Calculated properties

Task: estimate the r2SCAN+D3(BJ) result for a neutral O interstitial in IrGaO4 [I41md] (24-atom cell, from the pure elements).
Answer: E_f 3.32 eV

Task: estimate the DFT-LDA result for Bi substituting for Zr in ZrTiTe4 [P2/m] (1 in 4).
Answer: density of states N(E) averaged over approximately EF ± 0.4 eV 0.385 states/eV per atom

Task: estimate the SevenNet-l3i5 (machine-learned potential) result for an In_Sn center (next to 2 Si and 2 Sn) in Sn2GeSi11 [P1, No. 1] (1 of 4 replaced).
Answer: energy of substitution 0.03 eV

Task: estimate the HISS result for the (010) facet of RaMg2S3 [Immm, No. 71] (13.0 Å thin film).
Answer: calculated smallest valence-to-conduction band gap at the same k-point 3.467 eV

Q: What does DFT (PBEsol) give for a (001)-oriented film of MoCoGe (thickness ≈ 14 Å, indices referred to the ordered cell, Ta substituted for the outermost Mo)?
A: The magnetic moment per atom is 0.05 μ_B/atom.

Q: What does r2SCAN meta-GGA give for the (010) facet of Au6Ag5Ge [C2/m, No. 12] (13.0 Å thin film)?
A: The electron work function is 4.55 eV.

Q: What does r2SCAN meta-GGA give for a neutral Ge_Rh center in SrRhGe3 [I4mm, No. 107] (simulation box of 25 atoms)?
A: The density of states N(E) averaged over approximately EF ± 0.4 eV is 0.315 states/eV per atom.

Q: What does DFT (PBEsol) give for SrPtO3 [R-3, No. 148]?
A: The lowest ω_opt(Γ) (< 0 if imaginary) is 132.6 cm⁻¹.

Task: estimate the r2SCAN+SOC result for a neutral V_S center (site 1 of 5) in Pb3Cd3S5Se [P1, No. 1] (24-atom supercell, referenced to the pure elements) (remark: doubtful: it includes the strain energy of another functional's geometry).
Answer: E_f 2.44 eV

Q: What does PET-OMat-S (machine-learned potential) give for the (001) facet of lacunar spinel V4GeSe8 (5.0 Å thin film)?
A: The surface formation energy is 0.19 J m⁻².

Q: What does DFT (PBEsol) give for a La_Y center in Y2Rh3Ge [R-3m, No. 166] (1 of 8 replaced)?
A: The energy of substitution is 0.27 eV.

Task: estimate the HISS+SOC result for the (100) facet of CaAg3In [I4mm, No. 107] (4.1 Å thin film) (remark: doubtful: it includes the strain energy of another functional's geometry).
Answer: surface formation energy 0.71 J m⁻²

Task: estimate the HSE06 hybrid DFT result for Ga2Al2Te5Se [P1, No. 1] (remark: doubtful).
Answer: hole effective mass (harmonic mean over directions) 0.392 m_0

Task: estimate the HISS result for the (100) facet of Ru3Co3Ni2Al4 [P2/m, No. 10] (12.1 Å thin film).
Answer: calculated electronic band gap 0.00 eV

Q: What does HSE06 hybrid DFT give for the (010) facet of La6GeSe5 [C2/m, No. 12] (12.8 Å thin film)?
A: The electron work function is 2.36 eV.

Q: What does DFT-LDA give for a neutral Ga_i center in In2GaAl5N8 [Cm, No. 8] (simulation box of 32 atoms) (remark: doubtful)?
A: The total magnetic moment per cell is 0.000 μB and the highest spin magnetic moment among all atomic sites is 0.000 μB.

Task: estimate the r2SCAN meta-GGA result for a neutral Pt_Sb center (next to 2 Ni, 1 Pt and 1 Sb) in PtNiSb4 [P2/m, No. 10] (simulation box of 24 atoms).
Answer: average nearest-neighbor outward relaxation at the defect site -0.053 angstrom and maximum host-atom displacement Δr_max 0.327 angstrom

Q: What does HSE06 hybrid DFT give for a neutral W-on-S antisite (site 5 of 6) in TaWS3Te [P1] (24-atom cell, from the pure elements) (remark: doubtful: it includes the strain energy of another functional's geometry)?
A: The E_f is 4.32 eV.

Q: What does DFT (PBEsol) give for the (110) facet of Hf3MnN [Cmcm, No. 63] (6.2 Å thin film)?
A: The magnetic moment per atom is 0.24 μ_B/atom.

Q: What does HSE12s give for a (001) film of ZrTi3Nb3 (about 15 Å thick (on the ordered crystal's own axes), with Ta for the outermost Zr)?
A: The calculated electronic band gap is 0.00 eV.

Q: What does HSEsol give for the (010) facet of KBr2 [C2/m, No. 12] (9.8 Å thin film)?
A: The valence band maximum below the vacuum level is 7.03 eV.

Task: estimate the DFT (PBEsol) result for a (100)-oriented film of CaAuZn3 (approximately 8 Å thick, with Ag on the outermost Au sites).
Answer: mean NN distance 2.628 angstrom, thickness t measured between outermost atomic centres 6.359 angstrom and first-neighbor distance from a substitutional site to the film's host atoms 2.569 angstrom

Task: estimate the r2SCAN meta-GGA result for a neutral V_Zr center in HfZr2TiSi8 [Amm2, No. 38] (36-atom supercell, referenced to the pure elements).
Answer: E_f 3.83 eV

Task: estimate the HSE12 result for Mg6PtIn2 [P31m, No. 157].
Answer: density of states N(E) averaged over approximately EF ± 0.4 eV 0.296 states/eV per atom

Task: estimate the MS0 result for Zr3PtNiAuZn3 [P3, No. 143].
Answer: density of states N(E) averaged over approximately EF ± 0.4 eV 0.560 states/eV per atom

Q: What does TM give for MnCdAl4O8 [F-43m, No. 216]?
A: The magnetic moment per atom is 0.36 μ_B/atom.

Task: estimate the r2SCAN meta-GGA result for a neutral V_Co center in MoCoP [Pnma, No. 62] (simulation box of 24 atoms).
Answer: density of states N(E) averaged over approximately EF ± 0.4 eV 0.699 states/eV per atom

Q: What does DFT (PBEsol) give for a neutral Co vacancy (site 1 of 4) in Ta2NbWCo8 [P3m1] (36-atom cell)?
A: The density of states N(E) averaged over approximately EF ± 0.4 eV is 1.446 states/eV per atom, the spin polarization near the Fermi level is -6.13 %, the total magnetic moment per cell is 4.929 μB and the highest spin magnetic moment among all atomic sites is 0.618 μB.

Task: estimate the HSE06 hybrid DFT result for a neutral N_i center in TaVN [P3m1, No. 156] (27-atom supercell, referenced to the pure elements) (remark: doubtful: it includes the strain energy of another functional's geometry).
Answer: E_f -0.70 eV

Q: What does HISS give for the (10-10) facet of Sc3Pd2In3 [P-62m, No. 189] (12.8 Å thin film)?
A: The calculated electronic band gap is 0.00 eV.

Q: What does r2SCAN meta-GGA give for the (001) facet of rutile hafnium oxide (4.8 Å thin film)?
A: The valence band maximum below the vacuum level is 4.96 eV.

Q: What does LDA (VWN) give for the (100) surface of LuPb2 [I4/mmm] (5.8 Å film) (remark: doubtful: it includes the strain energy of another functional's geometry)?
A: The surface formation energy is 0.84 J m⁻².